formula  system  functional  remark  ¹⁷O quadrupole coupling C_Q (eQV_zz/h) [MHz]
amorphous InGaZnO4  O atom (bonded to 1 In, 1 Ga and 1 Zn; 3.01 Å from the defect) at an O vacancy holding two H (charge 0; as two H on metals; the missing O was bonded to 1 In, 1 Ga and 1 Zn; nearest metals Ga at 1.9 Å, Zn at 2.3 Å, In at 2.5 Å, Ga at 2.8 Å and Ga at 3.1 Å)  LAK on r2SCAN geometries  such values missed their lab check; a learned potential made the glass; includes a lasting rearrangement of the glass  -3.27